Computed values

We ran r2SCAN on the recoil ejection of MoN from the surface of molybdenum (110) (clean starting surface, added nitrogen coverage 7.2 nm⁻²) (MoN with its shared ligands kicked outward normal to the surface, its Mo bonded to 10 surface Mo and 1 surface N atoms, its N atoms making 2 bonds to surface Mo, Mo 1.01 Å under the uppermost atom, 0.84 nm², 0 K) and found that its mean Mo-Mo anchoring bond length, pre-kick is 2.94 angstrom, its initial length of the Mo–N bond to the surface is 1.97 angstrom, its mean N-Mo bond length between it and the substrate before the kick is 1.98 angstrom, its initial Mo-N bond length within the group is 1.94 angstrom, its group Bader charge q_Bader before recoil is -0.37 e and its atoms-in-molecules (AIM) charge on the kicked Mo before the impulse is 0.72 e.